{"compound": "SiOCH, modeled as methylated amorphous SiO2 with 2.8 Si-CH3 and 1.4 OH per nm²", "system": "RuO4 adsorbed on a full inhibitor layer of butyltrihydroxysilane (bound by Si(nBu)(OH)3 → SiC4H11O3* + H*; 2.8 per nm²), less one molecule per cell,, surface cell area 1.45 nm²", "method": "transition-state theory on r2SCAN+rVV10", "remark": "not checked against measurements; one patch of a glass that a learned potential made; the slab may have a lower form; with estimated vibrations", "Arrhenius activation energy of molecular desorption (250 °C) [eV]": 0.72, "log10 of the prefactor of molecular desorption in s⁻¹ (250 °C)": 15.4, "log10 of the rate constant of molecular desorption in s⁻¹ (150 °C)": 6.8, "log10 of the rate constant of molecular desorption in s⁻¹ (250 °C)": 8.5, "log10 of the rate constant of molecular desorption in s⁻¹ (350 °C)": 9.6}
{"compound": "OH-terminated amorphous Al2O3 (7.2 OH nm⁻²)", "system": "WCl5 adsorbed on a full inhibitor layer of acetic acid (bound by AcOH + OH* → C2H3O2* + H2O; 5.4 per nm²), less one molecule per cell,, surface cell area 1.11 nm²", "method": "transition-state theory on optB88-vdW//r2SCAN+rVV10", "remark": "not checked against measurements; one patch of a glass that a learned potential made; the reference layer relaxed to a lower form; the slab has a lower form; with estimated vibrations", "Arrhenius activation energy of molecular desorption (400 °C) [eV]": 1.53, "log10 of the rate constant of molecular desorption in s⁻¹ (250 °C)": 3.3, "log10 of the rate constant of molecular desorption in s⁻¹ (400 °C)": 6.7, "log10 of the rate constant of molecular desorption in s⁻¹ (550 °C)": 8.7}
{"compound": "TiN (100), bare", "system": "bis(ethylcyclopentadienyl)ruthenium adsorbed on a full inhibitor layer of 3-hexyne (bound by hexyne → C6H9* + ½ H2; 2.8 per nm²), less one molecule per cell,, surface cell area 1.78 nm²", "method": "transition-state theory on optB88-vdW//r2SCAN+rVV10", "remark": "not checked against measurements; its electronic state is in doubt; with estimated vibrations", "Arrhenius activation energy of molecular desorption (250 °C) [eV]": 1.12, "log10 of the rate constant of molecular desorption in s⁻¹ (150 °C)": 4.9, "log10 of the rate constant of molecular desorption in s⁻¹ (250 °C)": 7.5, "log10 of the rate constant of molecular desorption in s⁻¹ (350 °C)": 9.2}
{"compound": "Mo native oxide, modeled as a-MoO3 with 4.1 OH/nm²", "system": "tetrakis(dimethylamido)hafnium adsorbed on a full inhibitor layer of (dimethylamino)trimethylsilane (bound by SiMe3(NMe2) + H* → SiC3H9* + C2H7N; 2.7 per nm²), less one molecule per cell,, surface cell area 1.46 nm²", "method": "transition-state theory on r2SCAN+rVV10", "remark": "not checked against measurements; one patch of a glass that a learned potential made; with estimated vibrations", "Arrhenius activation energy of molecular desorption (250 °C) [eV]": 1.43, "log10 of the prefactor of molecular desorption in s⁻¹ (250 °C)": 20.0, "log10 of the rate constant of molecular desorption in s⁻¹ (150 °C)": 2.9, "log10 of the rate constant of molecular desorption in s⁻¹ (250 °C)": 6.2, "log10 of the rate constant of molecular desorption in s⁻¹ (350 °C)": 8.4}
{"compound": "Cu2O(100) with 5.6 bridging OH per nm² (a model of copper's native oxide)", "system": "(cyclopentadienyl)tris(dimethylamido)hafnium adsorbed, 1.43 nm² cell", "method": "transition-state theory on r2SCAN+rVV10", "remark": "not checked against measurements", "Arrhenius activation energy of molecular desorption (250 °C) [eV]": 1.14, "log10 of the prefactor of molecular desorption in s⁻¹ (250 °C)": 19.6, "log10 of the rate constant of molecular desorption in s⁻¹ (150 °C)": 6.0, "log10 of the rate constant of molecular desorption in s⁻¹ (250 °C)": 8.6, "log10 of the rate constant of molecular desorption in s⁻¹ (350 °C)": 10.3, "log10 of the rate constant of molecular desorption in s⁻¹ (450 °C)": 11.6}
{"compound": "a-Si3N4 with 4.3 NH2/nm² and 4.3 NH/nm²", "system": "MoO2Cl2 adsorbed on a full inhibitor layer of pinacolborane (bound by HBpin + H* → BC6H12O2* + H2; 1.7 per nm²), surface cell area 1.16 nm²", "method": "transition-state theory on r2SCAN+rVV10", "remark": "not checked against measurements; one patch of a glass that a learned potential made; the slab has a lower form; with estimated vibrations", "Arrhenius activation energy of molecular desorption (400 °C) [eV]": 0.88, "log10 of the prefactor of molecular desorption in s⁻¹ (400 °C)": 18.3, "log10 of the rate constant of molecular desorption in s⁻¹ (250 °C)": 9.8, "log10 of the rate constant of molecular desorption in s⁻¹ (400 °C)": 11.7, "log10 of the rate constant of molecular desorption in s⁻¹ (550 °C)": 12.9}
{"compound": "bare Mo(110) slab", "system": "tricarbonyl(cycloheptatriene)molybdenum adsorbed, surface cell area 1.12 nm²", "method": "transition-state theory on optB88-vdW//r2SCAN+rVV10", "remark": "not checked against measurements; the adsorbed molecule has a nearly broken bond", "Arrhenius activation energy of molecular desorption (250 °C) [eV]": 5.10, "log10 of the rate constant of molecular desorption in s⁻¹ (150 °C)": -40.2, "log10 of the rate constant of molecular desorption in s⁻¹ (250 °C)": -28.5, "log10 of the rate constant of molecular desorption in s⁻¹ (350 °C)": -20.6, "log10 of the rate constant of molecular desorption in s⁻¹ (450 °C)": -15.0}
{"compound": "bare W(110)", "system": "tricarbonyl(1,3-cyclohexadiene)ruthenium adsorbed, 1.13 nm² cell", "method": "transition-state theory on rev-vdW-DF2//r2SCAN+rVV10", "remark": "this method missed its lab check on desorption", "Arrhenius activation energy of molecular desorption (250 °C) [eV]": 5.07, "log10 of the rate constant of molecular desorption in s⁻¹ (150 °C)": -38.7, "log10 of the rate constant of molecular desorption in s⁻¹ (250 °C)": -27.2, "log10 of the rate constant of molecular desorption in s⁻¹ (350 °C)": -19.4, "log10 of the rate constant of molecular desorption in s⁻¹ (450 °C)": -13.7}
{"compound": "amorphous HfO2 with 6.7 OH per nm²", "system": "(1,3-cyclohexadiene)(p-cymene)ruthenium adsorbed, 1.19 nm² cell", "method": "transition-state theory on HSE06-D3(BJ)//r2SCAN+rVV10", "remark": "not checked against measurements; one patch of a glass that a learned potential made", "Arrhenius activation energy of molecular desorption (250 °C) [eV]": 1.67, "log10 of the rate constant of molecular desorption in s⁻¹ (150 °C)": -1.2, "log10 of the rate constant of molecular desorption in s⁻¹ (250 °C)": 2.6, "log10 of the rate constant of molecular desorption in s⁻¹ (350 °C)": 5.1, "log10 of the rate constant of molecular desorption in s⁻¹ (450 °C)": 7.0}
{"compound": "bare Cu(111) slab", "system": "dichlorobis(cyclopentadienyl)hafnium adsorbed on a full inhibitor layer of butanethiol (bound by BuSH → C4H9S* + ½ H2; 6.1 per nm²), less one molecule per cell,, surface cell area 1.48 nm²", "method": "transition-state theory on r2SCAN+rVV10", "remark": "not checked against measurements; with estimated vibrations", "Arrhenius activation energy of molecular desorption (250 °C) [eV]": 0.52, "log10 of the prefactor of molecular desorption in s⁻¹ (250 °C)": 17.6, "log10 of the rate constant of molecular desorption in s⁻¹ (150 °C)": 11.4, "log10 of the rate constant of molecular desorption in s⁻¹ (250 °C)": 12.6}
{"compound": "amorphous WO3 with 4.1 × 10¹⁴ OH/cm² (model of W native oxide)", "system": "trimethoxy(propyl)silane adsorbed, surface cell area 1.46 nm²", "method": "transition-state theory on optB88-vdW//r2SCAN+rVV10", "remark": "not checked against measurements; one patch of a glass that a learned potential made", "Arrhenius activation energy of molecular desorption (250 °C) [eV]": 1.30, "log10 of the rate constant of molecular desorption in s⁻¹ (150 °C)": 4.3, "log10 of the rate constant of molecular desorption in s⁻¹ (250 °C)": 7.3, "log10 of the rate constant of molecular desorption in s⁻¹ (350 °C)": 9.3, "log10 of the rate constant of molecular desorption in s⁻¹ (450 °C)": 10.8}
{"compound": "OH-terminated amorphous Ta2O5 (4.7 OH nm⁻²)", "system": "tetrakis(dimethylamido)hafnium adsorbed on a full inhibitor layer of acetic acid (bound by AcOH + OH* → C2H3O2* + H2O; 3.9 per nm²), less one molecule per cell,, surface cell area 1.27 nm²", "method": "transition-state theory on HSE06-D3(BJ)//r2SCAN+rVV10", "remark": "not checked against measurements; one patch of a glass that a learned potential made; the slab has a lower form; with estimated vibrations", "Arrhenius activation energy of molecular desorption (250 °C) [eV]": 1.24, "log10 of the rate constant of molecular desorption in s⁻¹ (150 °C)": 9.0, "log10 of the rate constant of molecular desorption in s⁻¹ (250 °C)": 11.8}
{"compound": "bare Ir(111) slab", "system": "HfCl4 adsorbed, surface cell area 1.02 nm²", "method": "transition-state theory on optB88-vdW//r2SCAN+rVV10", "remark": "not checked against measurements", "Arrhenius activation energy of molecular desorption (250 °C) [eV]": 1.60, "log10 of the rate constant of molecular desorption in s⁻¹ (150 °C)": -1.6, "log10 of the rate constant of molecular desorption in s⁻¹ (250 °C)": 2.1, "log10 of the rate constant of molecular desorption in s⁻¹ (350 °C)": 4.5, "log10 of the rate constant of molecular desorption in s⁻¹ (450 °C)": 6.3}
{"compound": "bare Ru(0001)", "system": "tetrakis(dimethylamido)hafnium adsorbed on a full inhibitor layer of chlorotrimethylsilane (bound by SiMe3Cl → SiC3H8Cl* + ½ H2; 1.9 per nm²), less one molecule per cell,, 1.57 nm² cell", "method": "transition-state theory on r2SCAN+rVV10", "remark": "not checked against measurements; the inhibitors move aside, over an unknown barrier; the reference layer relaxed to a lower form; with estimated vibrations", "Arrhenius activation energy of molecular desorption (250 °C) [eV]": 2.46, "log10 of the prefactor of molecular desorption in s⁻¹ (250 °C)": 23.6, "log10 of the rate constant of molecular desorption in s⁻¹ (150 °C)": -5.8, "log10 of the rate constant of molecular desorption in s⁻¹ (250 °C)": -0.2, "log10 of the rate constant of molecular desorption in s⁻¹ (350 °C)": 3.6}
{"compound": "bare Co(0001) slab", "system": "tetrakis(dimethylamido)hafnium adsorbed on a full inhibitor layer of acetylacetone (enol) (bound by Hacac → C5H7O2* + ½ H2; 2.7 per nm²), surface cell area 1.47 nm²", "method": "transition-state theory on r2SCAN+rVV10", "remark": "not checked against measurements; with estimated vibrations", "Arrhenius activation energy of molecular desorption (250 °C) [eV]": 0.64, "log10 of the prefactor of molecular desorption in s⁻¹ (250 °C)": 19.1, "log10 of the rate constant of molecular desorption in s⁻¹ (150 °C)": 11.5, "log10 of the rate constant of molecular desorption in s⁻¹ (250 °C)": 12.9}
{"compound": "amorphous TiO2 with 4.1 OH per nm²", "system": "bis(ethylcyclopentadienyl)ruthenium adsorbed on a full inhibitor layer of ethanol (bound by EtOH + OH* → C2H5O* + H2O; 4.1 per nm²), less one molecule per cell,, 1.46 nm² cell", "method": "transition-state theory on HSE06-D3(BJ)//r2SCAN+rVV10", "remark": "not checked against measurements; one patch of a glass that a learned potential made; with estimated vibrations", "Arrhenius activation energy of molecular desorption (250 °C) [eV]": 0.83, "log10 of the rate constant of molecular desorption in s⁻¹ (150 °C)": 8.4, "log10 of the rate constant of molecular desorption in s⁻¹ (250 °C)": 10.3, "log10 of the rate constant of molecular desorption in s⁻¹ (350 °C)": 11.5}
{"compound": "bare Pt(111) slab", "system": "ethanol adsorbed, surface cell area 1.07 nm²", "method": "transition-state theory on rev-vdW-DF2//r2SCAN+rVV10", "remark": "this method missed its lab check on desorption; its electronic state is in doubt", "Arrhenius activation energy of molecular desorption (250 °C) [eV]": 0.55, "log10 of the rate constant of molecular desorption in s⁻¹ (150 °C)": 9.8, "log10 of the rate constant of molecular desorption in s⁻¹ (250 °C)": 11.1, "log10 of the rate constant of molecular desorption in s⁻¹ (350 °C)": 11.9, "log10 of the rate constant of molecular desorption in s⁻¹ (450 °C)": 12.5}